According to PBEsol+D3(BJ), ordered ZnS0.2Se0.8 (R3m, rhombohedral) has a volume of 21 Å³ per atom.
According to rSCAN, Mn3PdC (Pm-3m, cubic) (remark: not the ground state) has a volume of 13 Å³ per atom.